First-principles data

tetragonal RuCoNi intermetallic (I4mm, #107) / r2SCAN meta-GGA / density of states within about 0.2 eV of the Fermi energy 1.096 states/eV per atom / mean Fermi velocity ⟨v_F⟩ 3.461 10⁵ m/s / spin polarisation in the vicinity of the Fermi level -13.92 % / highest spin moment of any atom 1.805 Bohr magnetons